Simulation summary

Ag2InSn (P2/c), 4 + 4 superlattice | PET-OMat-S (machine-learned potential) | ΔHf 0.0 eV/atom